WC gives tetragonal Ni2Fe(110) in I4/mmm (thickness t = 3.5 Å) (remark: doubtful: it includes the strain energy of another functional's geometry) a surface energy of 2.88 J m-2.